- KTiPSe5 in C2/m: r2SCAN+rVV10 K 3p PDOS per atom integrated over occupied states 6.0, centroid of the occupied K 3p PDOS (E_VBM = 0) -13.21 eV, Ti 3d PDOS per atom integrated over occupied states 2.6, centroid of the occupied Ti 3d PDOS (E_VBM = 0) -2.08 eV, P 3p PDOS per atom integrated over occupied states 3.0, Se 4p PDOS per atom integrated over occupied states 4.5
- CrWLa₂C₃ in Cm: DFT (r2SCAN) C 2p PDOS per atom integrated over occupied states 3.2, occupied C 2p band center relative to the Fermi level -3.27 eV
- AgTeO₄ in P1̄: DFT (r2SCAN) O 2p PDOS per atom integrated over occupied states 5.0, centroid of the occupied O 2p PDOS (E_VBM = 0) -3.22 eV
- ScCuCl₄ in C2/c: r2SCAN+rVV10 Cu 3d PDOS per atom integrated over occupied states 9.8, centroid of the occupied Cu 3d PDOS (E_VBM = 0) -0.57 eV, Sc 3d PDOS per atom integrated over occupied states 1.5, Cl 3p PDOS per atom integrated over occupied states 5.5, centroid of the occupied Cl 3p PDOS (E_VBM = 0) -3.80 eV
- La3Ga5GeO14 in P321: DFT (r2SCAN) La 5d PDOS per atom integrated over occupied states 1.0, centroid of the occupied La 5d PDOS (E_VBM = 0) -2.17 eV, La 4f PDOS per atom integrated over occupied states 0.2, centroid of the occupied La 4f PDOS (E_VBM = 0) -1.36 eV, Ga 4s PDOS per atom integrated over occupied states 0.5, centroid of the occupied Ga 4s PDOS (E_VBM = 0) -5.01 eV
- Ga₈ZnY₂ in P4/mmm: DFT (r2SCAN) Ga 4p PDOS per atom integrated over occupied states 2.0, occupied Ga 4p band center relative to the Fermi level -3.52 eV
- W₂O₁₃P₃ in P1̄: r2SCAN+U W 5d PDOS per atom integrated over occupied states 3.2, centroid of the occupied W 5d PDOS (E_VBM = 0) -5.71 eV, P 3p PDOS per atom integrated over occupied states 1.0, centroid of the occupied P 3p PDOS (E_VBM = 0) -7.44 eV, O 2p PDOS per atom integrated over occupied states 4.9, centroid of the occupied O 2p PDOS (E_VBM = 0) -4.90 eV
- Zn₄NiLu in P6̄m2: DFT (r2SCAN) Zn 3d PDOS per atom integrated over occupied states 10, occupied Zn 3d band center relative to the Fermi level -7.62 eV
- SbP₂O₇ in P2₁/c: DFT (r2SCAN) O 2p PDOS per atom integrated over occupied states 5.0, centroid of the occupied O 2p PDOS (E_VBM = 0) -3.81 eV
- Fe₃Ta₇B₈ in P6/mmm: DFT (r2SCAN) Ta 5d PDOS per atom integrated over occupied states 4.0, occupied Ta 5d band center relative to the Fermi level -3.63 eV, Fe 3d PDOS per atom integrated over occupied states 6.7, occupied Fe 3d band center relative to the Fermi level -2.62 eV, B 2p PDOS per atom integrated over occupied states 2.6, occupied B 2p band center relative to the Fermi level -4.71 eV
- TiNi4Ga3 in P4/mmm: DFT (r2SCAN) Ti 3d PDOS per atom integrated over occupied states 2.9, occupied Ti 3d band center relative to the Fermi level -2.62 eV, Ni 3d PDOS per atom integrated over occupied states 8.9, occupied Ni 3d band center relative to the Fermi level -2.30 eV, Ga 4s PDOS per atom integrated over occupied states 1.1, occupied Ga 4s band center relative to the Fermi level -7.70 eV
- Al₉Ni₂La in P6/mmm: DFT (r2SCAN) Al 3p PDOS per atom integrated over occupied states 2.2, occupied Al 3p band center relative to the Fermi level -4.21 eV
- BaBi₂CoO₁₀P₂ in P2₁/c: r2SCAN+U Ba 5p PDOS per atom integrated over occupied states 6.0, centroid of the occupied Ba 5p PDOS (E_VBM = 0) -10.74 eV, Bi 6s PDOS per atom integrated over occupied states 1.8, centroid of the occupied Bi 6s PDOS (E_VBM = 0) -8.39 eV, Bi 6p PDOS per atom integrated over occupied states 1.3, centroid of the occupied Bi 6p PDOS (E_VBM = 0) -3.99 eV
- C₁₂H₂₀N₂O in P2₁: r2SCAN+rVV10 N 2p PDOS per atom integrated over occupied states 3.7, centroid of the occupied N 2p PDOS (E_VBM = 0) -5.05 eV
- Cu₃KSe₂ in C2/m: DFT (r2SCAN) K 3p PDOS per atom integrated over occupied states 6.0, centroid of the occupied K 3p PDOS (E_VBM = 0) -14.93 eV, Cu 3d PDOS per atom integrated over occupied states 9.8, centroid of the occupied Cu 3d PDOS (E_VBM = 0) -2.54 eV, Se 4p PDOS per atom integrated over occupied states 5.0, centroid of the occupied Se 4p PDOS (E_VBM = 0) -3.83 eV
- Cu₂RuMg₈ in Immm: DFT (r2SCAN) Ru 4d PDOS per atom integrated over occupied states 8.2, occupied Ru 4d band center relative to the Fermi level -1.48 eV, Cu 3d PDOS per atom integrated over occupied states 9.9, occupied Cu 3d band center relative to the Fermi level -3.17 eV
- Sc₆SbO₁₂ in R3̄: DFT (r2SCAN) Sc 3d PDOS per atom integrated over occupied states 1.2, occupied Sc 3d band center relative to the Fermi level -2.35 eV, Sb 5s PDOS per atom integrated over occupied states 0.6, occupied Sb 5s band center relative to the Fermi level -7.40 eV, Sb 5p PDOS per atom integrated over occupied states 1.0, occupied Sb 5p band center relative to the Fermi level -4.35 eV
- ordered Y₃GeTe₀.₅S₁.₅ in C2/m: DFT (r2SCAN) Y 4d PDOS per atom integrated over occupied states 2.0, Ge 4s PDOS per atom integrated over occupied states 1.3, occupied Ge 4s band center relative to the Fermi level -8.32 eV, Ge 4p PDOS per atom integrated over occupied states 3.3, occupied Ge 4p band center relative to the Fermi level -1.86 eV, Te 5s PDOS per atom integrated over occupied states 1.6
- C₁₆H₁₄N₂OS in P2₁: r2SCAN+rVV10 C 2p PDOS per atom integrated over occupied states 2.8, centroid of the occupied C 2p PDOS (E_VBM = 0) -5.32 eV, H 1s PDOS per atom integrated over occupied states 0.7, centroid of the occupied H 1s PDOS (E_VBM = 0) -5.62 eV, O 2p PDOS per atom integrated over occupied states 4.6, centroid of the occupied O 2p PDOS (E_VBM = 0) -3.96 eV
- C₁₅H₁₂ClF₂N₃O₃ in P1̄: r2SCAN+rVV10 N 2p PDOS per atom integrated over occupied states 3.2, centroid of the occupied N 2p PDOS (E_VBM = 0) -5.00 eV, Cl 3p PDOS per atom integrated over occupied states 5.0, centroid of the occupied Cl 3p PDOS (E_VBM = 0) -3.65 eV, F 2p PDOS per atom integrated over occupied states 5.0, centroid of the occupied F 2p PDOS (E_VBM = 0) -6.77 eV
- W₂InTlO₈ in C2/c: DFT (r2SCAN) In 5p PDOS per atom integrated over occupied states 0.7, centroid of the occupied In 5p PDOS (E_VBM = 0) -4.49 eV, W 5d PDOS per atom integrated over occupied states 3.1, centroid of the occupied W 5d PDOS (E_VBM = 0) -4.66 eV, O 2p PDOS per atom integrated over occupied states 4.8, centroid of the occupied O 2p PDOS (E_VBM = 0) -3.01 eV
- SrYCuTe3 in Cmcm: r2SCAN+rVV10 Y 4d PDOS per atom integrated over occupied states 2.0, Cu 3d PDOS per atom integrated over occupied states 9.8, centroid of the occupied Cu 3d PDOS (E_VBM = 0) -2.23 eV, Te 5s PDOS per atom integrated over occupied states 1.8, centroid of the occupied Te 5s PDOS (E_VBM = 0) -11.09 eV, Te 5p PDOS per atom integrated over occupied states 4.9
- La6ZnSi2 in Immm: DFT (r2SCAN) Si 3p PDOS per atom integrated over occupied states 2.8, occupied Si 3p band center relative to the Fermi level -2.07 eV
- Cr₂Nb₂C₃ in C2/m: DFT (r2SCAN) Nb 4d PDOS per atom integrated over occupied states 4.0, Cr 3d PDOS per atom integrated over occupied states 5.0, occupied Cr 3d band center relative to the Fermi level -2.85 eV, C 2p PDOS per atom integrated over occupied states 3.2, occupied C 2p band center relative to the Fermi level -4.73 eV
- InPt₄Sc₂Si in Amm2: DFT (r2SCAN) Sc 3d PDOS per atom integrated over occupied states 1.8, occupied Sc 3d band center relative to the Fermi level -2.64 eV, Pt 5d PDOS per atom integrated over occupied states 9.0, occupied Pt 5d band center relative to the Fermi level -3.62 eV, In 5s PDOS per atom integrated over occupied states 1.2, occupied In 5s band center relative to the Fermi level -6.47 eV
- CsPbAlSe3 in Cmcm: r2SCAN+rVV10 Cs 5p PDOS per atom integrated over occupied states 6.0, centroid of the occupied Cs 5p PDOS (E_VBM = 0) -8.66 eV, Pb 6s PDOS per atom integrated over occupied states 2.0, centroid of the occupied Pb 6s PDOS (E_VBM = 0) -6.98 eV, Pb 6p PDOS per atom integrated over occupied states 1.6, Al 3p PDOS per atom integrated over occupied states 1.7
- Ba2Pd2Zn15 in R-3m: DFT (r2SCAN) Ba 5p PDOS per atom integrated over occupied states 6.0, occupied Ba 5p band center relative to the Fermi level -13.16 eV, Pd 4d PDOS per atom integrated over occupied states 9.6, occupied Pd 4d band center relative to the Fermi level -2.93 eV, Zn 3d PDOS per atom integrated over occupied states 10, occupied Zn 3d band center relative to the Fermi level -7.51 eV
- AlZn₃Ni₁₂ in P4/mmm: DFT (r2SCAN) Ni 3d PDOS per atom integrated over occupied states 8.9, occupied Ni 3d band center relative to the Fermi level -1.91 eV, Zn 3d PDOS per atom integrated over occupied states 10, occupied Zn 3d band center relative to the Fermi level -7.26 eV, Al 3p PDOS per atom integrated over occupied states 2.5, occupied Al 3p band center relative to the Fermi level -4.31 eV
- WRb₃F₆ in P4/mnc: r2SCAN+U Rb 4p PDOS per atom integrated over occupied states 6.0, centroid of the occupied Rb 4p PDOS (E_VBM = 0) -10.84 eV, W 5d PDOS per atom integrated over occupied states 3.8, centroid of the occupied W 5d PDOS (E_VBM = 0) -2.49 eV, F 2p PDOS per atom integrated over occupied states 5.7, centroid of the occupied F 2p PDOS (E_VBM = 0) -4.89 eV
- NpScLi₂O₆ in R3: DFT (r2SCAN) O 2p PDOS per atom integrated over occupied states 4.7, centroid of the occupied O 2p PDOS (E_VBM = 0) -2.05 eV
- CaAgGe2O6 in C2/c: DFT (r2SCAN) O 2p PDOS per atom integrated over occupied states 5.1, centroid of the occupied O 2p PDOS (E_VBM = 0) -2.64 eV
- InCu₃Sr₂ in Fmmm: DFT (r2SCAN) Cu 3d PDOS per atom integrated over occupied states 9.8, occupied Cu 3d band center relative to the Fermi level -2.83 eV, In 5s PDOS per atom integrated over occupied states 1.6, occupied In 5s band center relative to the Fermi level -5.52 eV, In 5p PDOS per atom integrated over occupied states 3.0, occupied In 5p band center relative to the Fermi level -1.70 eV